formula & space group & case & functional & remark & result \\
\hline
MgHg$_{2}$CdTe$_{4}$ & I$\bar{4}$2m, tetragonal & absolute temperature 300 K & r2SCAN+rVV10 & - & cubic forces at classical thermal displacements percent of harmonic 26; four phonon percent of heat carrying phonons scattering 36; tunnelling percent of conductivity 13 \\
GaAlS$_{3}$ & Cmc2$_{1}$, orthorhombic & - & r2SCAN+rVV10 & - & isochoric specific heat at 298 K 0.562 J/(g K) \\
Li$_{4}$WO$_{5}$ & P$\bar{1}$, triclinic & absolute temperature 300 K & r²SCAN & - & cubic forces at classical thermal displacements percent of harmonic 17; four phonon percent of heat carrying phonons scattering 13; tunnelling percent of conductivity 27 \\
C$_{6}$H$_{16}$N$_{2}$O$_{10}$Te$_{2}$V$_{2}$ & P$\bar{1}$, triclinic & conduction electrons & r2SCAN with spin–orbit coupling & - & highest power factor over relaxation time (300 K) 8.9 ×10¹⁰ W/(m K² s); highest power factor over relaxation time (600 K) 13 ×10¹⁰ W/(m K² s); highest power factor over relaxation time (900 K) 14 ×10¹⁰ W/(m K² s) \\
CaMgGe2O6 & C2/c & - & r²SCAN & without LO-TO splitting & highest zone-center phonon frequency 867 cm-1 \\
Ga$_{5}$As$_{3}$S$_{3}$ & Pmm2, orthorhombic & - & r²SCAN & - & strongest infrared line 411 cm-1; strongest infrared line's intensity 536 km/mol; total infrared intensity 3192 km/mol; highest polar longitudinal frequency 432 cm-1 \\
magnesium dimolybdate (MgMo$_{2}$O$_{7}$) & P2$_{1}$, monoclinic & conduction electrons & r2SCAN with spin–orbit coupling & The electrons are so heavy that they may hop rather than move in bands, which the calculation assumes & Seebeck coefficient at 300 K (doping 1e+18 per cm³) -711 μV/K; Seebeck coefficient at 300 K (doping 1e+19 per cm³) -513 μV/K; Seebeck coefficient at 300 K (doping 1e+20 per cm³) -316 μV/K; Seebeck coefficient at 300 K (doping 1e+21 per cm³) -125 μV/K \\
Sr$_{3}$Al$_{3}$N$_{5}$ & P$\bar{1}$, triclinic & valence-band holes & r2SCAN with spin–orbit coupling & - & Seebeck coefficient at 900 K (doping 1e+18 per cm³) 773 μV/K; Seebeck coefficient at 900 K (doping 1e+19 per cm³) 575 μV/K; Seebeck coefficient at 900 K (doping 1e+20 per cm³) 377 μV/K; Seebeck coefficient at 900 K (doping 1e+21 per cm³) 179 μV/K \\
Cu2MnSiSe4 & Pmn21 & at 300 K & r²SCAN & - & lattice thermal conductivity 3.3 W/(m K); isotopically pure lattice thermal conductivity 3.3 W/(m K); lattice thermal conductivity in 100 nm grains 1.7 W/(m K); lattice thermal diffusivity 1.8 mm²/s; isochoric heat capacity 1.78 MJ/(m³ K); heat capacity weighted anharmonic linewidth percent of frequency 2.5 \\
CdGa$_{4}$Sb$_{4}$Se & R3m, rhombohedral & - & r2SCAN and r2SCAN+rVV10 & - & static dielectric constant 15.1 \\
SrCaTi$_{2}$Ge$_{2}$O$_{10}$ & P2$_{1}$, monoclinic & absolute temperature 600 K & r²SCAN & - & lattice thermal conductivity 2.2 W/(m K); isotopically pure lattice thermal conductivity 2.2 W/(m K); lattice thermal conductivity in 100 nm grains 2.0 W/(m K); lattice thermal diffusivity 0.71 mm²/s; isochoric heat capacity 3.06 MJ/(m³ K); heat capacity weighted anharmonic linewidth percent of frequency 6.1 \\
MnGa$_{2}$TeO$_{8}$ & Cmmm, orthorhombic & - & r2SCAN+U & - & rms displacement along one axis at 298 K (Mn) 0.052 Å; rms displacement along one axis at 298 K (Ga) 0.062 Å; rms displacement along one axis at 298 K (Te) 0.048 Å; rms displacement along one axis at 298 K (O) 0.069 Å \\